Simulation summary

When a pair made of Ti incorporated on the Hf sublattice and an O-site vacancy in m-hafnium oxide (charge -2, spin 1, on the O site with 4 Hf at a mean 2.20 Å, about C1 symmetry, nucleus: Hf with 7 O at 2.08 to 2.27 Å, 3.39 Å from the atom with the most spin) is calculated with PBEsol on HSE06 geometries, the integrated spin magnetization in the atom's Voronoi volume is 0.015 electrons.